Computed values

Task: estimate the harmonic transition-state theory on rev-vdW-DF2 result for cyclo[C(CH2CH3)CH2CH2CH2CH2CH2]_ads → cyclo[C(CH2CH3)CH2CH2CH2CH2CH]_ads + H_ads at the ruthenium (0001) surface (remark: this method missed its lab check on barriers).
Answer: log10 of the forward rate constant in s⁻¹ (200 °C) 7.9, log10 of the forward rate constant in s⁻¹ (300 °C) 8.8, log10 of the forward rate constant in s⁻¹ (400 °C) 9.4 and log10 of the backward rate constant in s⁻¹ (300 °C, per site at unit coverages) 2.2

Q: What does harmonic transition-state theory on RPBE//rev-vdW-DF2 give for the reaction Mo((CH3)3CN)2(N(CH3)2)2* → Mo((CH3)3CN)2(CH3NCH2)(N(CH3)2)* + H* on Mo(110) precovered with 9.1 H per nm² (1.75 nm² cell) (remark: may be too fast, as any rise to the separated fragments isn't counted; the reactant is unbound in this method, so this means little)?
A: The log10 of the forward rate constant in s⁻¹ (200 °C) is 9.4, the log10 of the forward rate constant in s⁻¹ (300 °C) is 10.1 and the log10 of the forward rate constant in s⁻¹ (400 °C) is 10.5.

Q: What does harmonic transition-state theory on optB88-vdW//rev-vdW-DF2 give for the reaction Ti(N(CH3)2)4* → Ti(CH3NCH2)(N(CH3)2)3* + H* on Si-terminated C49-TiSi2(021) (axes a < c < b) (remark: the same calculation in rev-vdW-DF2 missed its lab check on barriers)?
A: The log10 of the forward rate constant in s⁻¹ (200 °C) is 3.5, the log10 of the forward rate constant in s⁻¹ (300 °C) is 5.2, the log10 of the forward rate constant in s⁻¹ (400 °C) is 6.4, the log10 of the backward rate constant in s⁻¹ (300 °C, per site at unit coverages) is -1.1 and the log10 of the reaction probability per collision from the gas (300 °C) is -3.6.

Task: estimate the harmonic transition-state theory on RPBE//rev-vdW-DF2 result for the reaction Si(CH3)(N(C(CH3)(NCH3))(CH3))* → SiN(C(CH3)(NCH3))(CH3)* + CH3* on Ir(111).
Answer: log10 of the forward rate constant in s⁻¹ (200 °C) -3.1, log10 of the forward rate constant in s⁻¹ (300 °C) -0.2, log10 of the forward rate constant in s⁻¹ (400 °C) 1.8 and log10 of the backward rate constant in s⁻¹ (300 °C, per site at unit coverages) 2.6